Calculated properties

SiCl₄* on Mo(321)
functional: rev-vdW-DF2
remark: some starts fell apart, so it may be short-lived
shortest bond from adsorbate Cl to surface Mo: 2.61 Å
longest Cl-Si bond length within the adsorbate: 2.12 Å